Simulation summary

According to GGA-PBEsol, Cu2B2STeSe2 (C2) has a polycrystalline longitudinal sound velocity of 5.442 km s⁻¹, a vt (polycrystal) of 3.026 km s⁻¹ and a Debye temperature (elastic) of 391.4 K.
According to GGA-PBEsol, ZrPt₂Ge₃ (Pm, #6) has a polycrystalline longitudinal sound velocity of 3.684 km s⁻¹, a vt (polycrystal) of 1.417 km s⁻¹ and a Debye temperature (elastic) of 179.8 K.
According to PET-OMAD-S (machine-learned potential), RbBaP (F4̄3m, #216) has a polycrystalline longitudinal sound velocity of 2.644 km s⁻¹, a vt (polycrystal) of 1.110 km s⁻¹ and a Debye temperature (elastic) of 111.1 K.
According to GGA-PBEsol, ordered Na₀.₅Li₁.₅BeS₂ (Cm, #8) has a polycrystalline longitudinal sound velocity of 5.409 km s⁻¹, a vt (polycrystal) of 2.331 km s⁻¹ and a Debye temperature (elastic) of 315.0 K.
According to PET-OMAD-S (machine-learned potential), ullmannite-type IrSbS has a polycrystalline longitudinal sound velocity of 5.019 km s⁻¹, a vt (polycrystal) of 2.876 km s⁻¹ and a Debye temperature (elastic) of 361.4 K.
According to PET-MAD-S 1.6 (machine-learned potential), LiMoOsIn (F4̄3m, #216) has a polycrystalline longitudinal sound velocity of 4.489 km s⁻¹, a vt (polycrystal) of 1.941 km s⁻¹ and a Debye temperature (elastic) of 262.9 K.
Experiment gives SiC (F-43m) a longitudinal speed of sound of 11.2 km/s (cubic) and a Debye temperature of 1200 K (3C). Experiment gives SiC (phase not stated) a transverse speed of sound of 7640 m/s, or 7.64 km/s (ceramic, density 3.1 g/cm3, acoustic microscopy pulse echo). According to r2SCAN meta-GGA, 3C-silicon carbide has a polycrystalline longitudinal sound velocity of 12.45 km s⁻¹, a vt (polycrystal) of 7.965 km s⁻¹ and a Debye temperature (elastic) of 1197 K.
According to GGA-PBEsol, MoNi (P2₁/m, #11) has a polycrystalline longitudinal sound velocity of 6.084 km s⁻¹, a vt (polycrystal) of 2.854 km s⁻¹ and a Debye temperature (elastic) of 409.9 K.
According to PET-OMAD-S (machine-learned potential), calcium magnesium silicide (CaMgSi) (F4̄3m, #216) has a polycrystalline longitudinal sound velocity of 6.268 km s⁻¹, a vt (polycrystal) of 3.651 km s⁻¹ and a Debye temperature (elastic) of 413.0 K.
According to PET-OMAD-S (machine-learned potential), ZrTaMo₂ (Fm3̄m, #225) has a polycrystalline longitudinal sound velocity of 4.327 km s⁻¹, a vt (polycrystal) of 1.605 km s⁻¹ and a Debye temperature (elastic) of 210.7 K.
At the PET-OMat-S (machine-learned potential) level, RuPdSi (F4̄3m, #216) shows a polycrystalline longitudinal sound velocity of 5.608 km s⁻¹, a vt (polycrystal) of 2.747 km s⁻¹ and a Debye temperature (elastic) of 371.6 K.
At the PET-OMat-S (machine-learned potential) level, KSrBi (F-43m) shows a polycrystalline longitudinal sound velocity of 2.693 km s⁻¹, a vt (polycrystal) of 1.413 km s⁻¹ and a Debye temperature (elastic) of 131.3 K.
According to GGA-PBEsol, Ba3SrAsBiO (Imm2) has a polycrystalline longitudinal sound velocity of 3.382 km s⁻¹, a vt (polycrystal) of 1.903 km s⁻¹ and a Debye temperature (elastic) of 196.9 K.
At the GGA-PBEsol level, BaSr₂Zn₃O₆ (C2, #5) shows a polycrystalline longitudinal sound velocity of 5.083 km s⁻¹, a vt (polycrystal) of 2.438 km s⁻¹ and a Debye temperature (elastic) of 327.5 K.
At the GGA-PBEsol level, Ti₃Ni₃InGa₂ (Amm2, #38) shows a polycrystalline longitudinal sound velocity of 5.684 km s⁻¹, a vt (polycrystal) of 2.990 km s⁻¹ and a Debye temperature (elastic) of 411.6 K.
According to r2SCAN meta-GGA, Cs2KIn2I5 (C2/m) has a polycrystalline longitudinal sound velocity of 2.080 km s⁻¹, a vt (polycrystal) of 1.084 km s⁻¹ and a Debye temperature (elastic) of 98.55 K.
According to GGA-PBEsol, PdTl₂Cl₆ (Fm3̄m, #225) has a polycrystalline longitudinal sound velocity of 2.449 km s⁻¹, a vt (polycrystal) of 1.298 km s⁻¹ and a Debye temperature (elastic) of 147.6 K.
According to GGA-PBEsol, Sr₂AgAu₃Al₆ (P6̄m2, #187) has a polycrystalline longitudinal sound velocity of 4.479 km s⁻¹, a vt (polycrystal) of 2.513 km s⁻¹ and a Debye temperature (elastic) of 308.7 K.
At the GGA-PBEsol level, Ca₂Pd₂Li (Immm, #71) shows a polycrystalline longitudinal sound velocity of 4.284 km s⁻¹, a vt (polycrystal) of 2.271 km s⁻¹ and a Debye temperature (elastic) of 274.6 K.
At the PET-OMat-S (machine-learned potential) level, KNa2As (Fm-3m) shows a polycrystalline longitudinal sound velocity of 3.649 km s⁻¹, a vt (polycrystal) of 2.061 km s⁻¹ and a Debye temperature (elastic) of 230.9 K.
According to GGA-PBEsol, CaVSb₂ (R3m, #160) (remark: doubtful: it relaxed to a cell whose proportions differ from the given one's by over 8%) has a polycrystalline longitudinal sound velocity of 3.730 km s⁻¹, a vt (polycrystal) of 1.623 km s⁻¹ and a Debye temperature (elastic) of 186.8 K.
At the GGA-PBEsol level, Ca₄H₅F₃ (P4̄3m, #215) shows a polycrystalline longitudinal sound velocity of 6.814 km s⁻¹, a vt (polycrystal) of 3.955 km s⁻¹ and a Debye temperature (elastic) of 554.8 K.
According to PET-OMAD-S (machine-learned potential), ScZr₃N (Pm3̄m, #221) has a polycrystalline longitudinal sound velocity of 5.692 km s⁻¹, a vt (polycrystal) of 2.999 km s⁻¹ and a Debye temperature (elastic) of 378.5 K.
At the GGA-PBEsol level, HfZr2Ti3Nb3Ga3 (Cmm2) shows a polycrystalline longitudinal sound velocity of 4.866 km s⁻¹, a vt (polycrystal) of 2.340 km s⁻¹ and a Debye temperature (elastic) of 301.7 K.
According to GGA-PBEsol, CsRbLi₄Cl₆ (C2/m, #12) has a polycrystalline longitudinal sound velocity of 3.814 km s⁻¹, a vt (polycrystal) of 2.068 km s⁻¹ and a Debye temperature (elastic) of 241.3 K.
At the GGA-PBEsol level, ordered Ba₀.₇₅Ca₀.₂₅Se (Pm3̄m, #221) shows a polycrystalline longitudinal sound velocity of 3.937 km s⁻¹, a vt (polycrystal) of 2.244 km s⁻¹ and a Debye temperature (elastic) of 231.2 K.
At the PET-OMat-S (machine-learned potential) level, Mn₄Ni₄BiSb₃ (P4̄3m, #215) shows a polycrystalline longitudinal sound velocity of 4.423 km s⁻¹, a vt (polycrystal) of 2.428 km s⁻¹ and a Debye temperature (elastic) of 309.7 K.
According to HSE06 hybrid DFT, BaSr₂Zn (I4/mmm, #139) has a polycrystalline longitudinal sound velocity of 2.862 km s⁻¹, a vt (polycrystal) of 1.735 km s⁻¹ and a Debye temperature (elastic) of 160.1 K.
According to GGA-PBEsol, CdYAuGa (F4̄3m, #216) has a polycrystalline longitudinal sound velocity of 3.551 km s⁻¹, a vt (polycrystal) of 1.606 km s⁻¹ and a Debye temperature (elastic) of 198.9 K.
At the HSE06 hybrid DFT level, Ba3PtAu2As3 (R32) shows a polycrystalline longitudinal sound velocity of 3.510 km s⁻¹, a vt (polycrystal) of 1.954 km s⁻¹ and a Debye temperature (elastic) of 215.7 K.
At the GGA-PBEsol level, MnPtNi₂ (P4/mmm, #123) shows a polycrystalline longitudinal sound velocity of 5.305 km s⁻¹, a vt (polycrystal) of 2.877 km s⁻¹ and a Debye temperature (elastic) of 416.3 K.
According to r2SCAN meta-GGA, MgBe3P2N6 (P1) has a polycrystalline longitudinal sound velocity of 11.34 km s⁻¹, a vt (polycrystal) of 6.859 km s⁻¹ and a Debye temperature (elastic) of 1106 K.